Computed values

COTe in R3m, no. 160, at 2 GPa by PBEsol+D3 -> hole mass (harmonic mean over directions) 1.066 m_e
ordered Ta0.5Nb0.5Pd2 in Cmmm, no. 65 by DFT-r2SCAN -> computed band gap 0.0 eV